compound & space group & functional & result \\
\hline
EuRh2P2 & I4/mmm & r²SCAN & largest spin moment within a sphere 6.65 μB \\
RbKNa2Li12Si4O16 & I4/m & r2SCAN shifted to the HSE06 gap & refractive index at 589 nm (across c) 1.60; refractive index at 589 nm (along c) 1.59 \\
V$_{4}$RuRh$_{4}$ & I4/mmm & r²SCAN & elastic constant (C11) 257 GPa; elastic constant (C12) 243 GPa; elastic constant (C13) 188 GPa; elastic constant (C33) 317 GPa; elastic constant (C44) 152 GPa; elastic constant (C66) 60.5 GPa \\
Sr2PtGa3 & P63/mmc & r²SCAN & nearest neighbours (Pt–Ga) 2.70 Å; nearest neighbours (Sr–Ga) 3.19 Å \\
trimagnesium diborate & R$\bar{3}$c & r²SCAN & electron density of states mass 0.46 m_e; effective density of conduction states at 300 K 7.9e+18 per cm³; distance to the next conduction band 1.91 eV; hole mass 1.5 m_e; hole density of states mass 3.1 m_e; effective density of valence states at 300 K 1.4e+20 per cm³ \\
NbWRhIr & I$\bar{4}$m2 & r²SCAN & volume 15.2 Å³/atom \\
PdSb4 & P21/c & r2SCAN+rVV10 & plasma frequency 4.05 eV; rms Fermi velocity 6.89 ×10⁵ m/s; resistivity times mean free path 21.8 ×10⁻¹⁶ Ω m²; lowest plasma frequency 3.48 eV; highest plasma frequency 4.41 eV; resistivity times mean free path along best axis 18.5 ×10⁻¹⁶ Ω m² \\
Bi3SbO7 & P-1 & r2SCAN shifted to the HSE06 gap & refractive index at long wavelengths 2.25; electronic permittivity 5.08; refractive index at 589 nm 2.34; birefringence at long wavelengths 0.077; birefringence at 589 nm 0.086; Abbe number 21 \\
NiSb$_{2}$F$_{8}$ & C2/c & r2SCAN+U & shear modulus 8.7 GPa; Young's modulus 22.0 GPa; Poisson ratio 0.27; density 3.98 g/cm³; hydrostatic bulk modulus 14.3 GPa; universal anisotropy index 4.2 \\
Y3Co2Ga4 & C2/m & r²SCAN & states at the Fermi level per eV per atom of its element (Y 4d) 0.59; states at the Fermi level per eV per atom of its element (Co 3d) 0.68; states at the Fermi level per eV per atom of its element (Ga 4s) 0.027; states at the Fermi level per eV per atom of its element (Ga 4p) 0.32 \\
La2CoPt3As4 & P-4m2 & r²SCAN & resistivity times mean free path along worst axis 63.7 ×10⁻¹⁶ Ω m²; spin polarisation of current 43 % \\
Ca$_{2}$Au$_{3}$Sn & Fmmm & r²SCAN & electrons per atom (filled shells, Au 5d) 9.8; band centre from the Fermi level (filled shells, Au 5d) -4.52 eV; electrons per atom (filled shells, Sn 5s) 1.7; band centre from the Fermi level (filled shells, Sn 5s) -7.44 eV; electrons per atom (filled shells, Sn 5p) 3.5; band centre from the Fermi level (filled shells, Sn 5p) -2.54 eV \\
CoSi4 & I4/mmm & r²SCAN & mean Bader charge (Co) -0.93 e; mean Bader charge (Si) 0.23 e \\
MgGa$_{2}$Sn$_{2}$ & P4/mbm & r²SCAN & field gradient Vzz (Mg) 1.08 ×10²¹ V/m²; field gradient's asymmetry (Mg) 0.00; quadrupole coupling size (Mg) 5.19 MHz; highest NQR line (Mg) 1.56 MHz; field gradient Vzz (Ga) -3.63 ×10²¹ V/m²; field gradient's asymmetry (Ga) 0.64 \\
KAgZnSe$_{2}$ & Cmme & r2SCAN+rVV10 & mean Bader basin volume (K) 23.3 Å³; mean Bader basin volume (Ag) 23.8 Å³; mean Bader basin volume (Zn) 13.8 Å³; mean Bader basin volume (Se) 34.7 Å³ \\
Cs2CeCl5 & Pnma & r2SCAN+U & net magnetic moment 0.12 μB/atom \\
LaSe$_{3}$ & Cmcm & r2SCAN+rVV10 & absorption of a small sphere in water (400 to 700 nm) 37 μm²/μm³; absorption of a small sphere in water (700 to 1350 nm) 1.3 μm²/μm³ \\
Pt$_{4}$B & Ccce & r²SCAN & resistivity times mean free path along worst axis 10.7 ×10⁻¹⁶ Ω m² \\
La$_{7}$Co$_{2}$Ga$_{2}$ & Cmmm & r²SCAN & plasma frequency 2.69 eV; rms Fermi velocity 3.04 ×10⁵ m/s; resistivity times mean free path 22.4 ×10⁻¹⁶ Ω m²; lowest plasma frequency 2.42 eV; highest plasma frequency 2.89 eV; resistivity times mean free path along best axis 19.9 ×10⁻¹⁶ Ω m² \\
LiSrGdTe$_{3}$ & Cmcm & r2SCAN+rVV10 & hole mass (along c) 0.29 m_e; hole mass (along a) 1.1 m_e; hole mass (along b) 1.2 m_e \\
C$_{4}$H$_{14}$Br$_{4}$N$_{2}$Sn & P2$_{1}$/c & r2SCAN+rVV10 & electron density of states mass 3.0 m_e; effective density of conduction states at 300 K 1.3e+20 per cm³; distance to the next conduction band 0.00 eV; hole mass 9.1 m_e; hole density of states mass 9.1 m_e; effective density of valence states at 300 K 6.9e+20 per cm³ \\
Cs$_{2}$V$_{3}$MoF$_{12}$ & R$\bar{3}$m & r2SCAN+U & quadrupole coupling size (V) 1.72 MHz; highest NQR line (V) 0.350 MHz; field gradient Vzz (Mo) 2.69 ×10²¹ V/m²; field gradient's asymmetry (Mo) 0.00; quadrupole coupling size (Mo) 1.43 MHz; highest NQR line (Mo) 0.429 MHz \\
Ag2SnSbS4 & Pmn21 & r2SCAN+rVV10 & quadrupole coupling size (Sb) 108 MHz; highest NQR line (Sb) 29.8 MHz \\
Mn2RuSe4 & C2/m & r²SCAN & volume 19.4 Å³/atom \\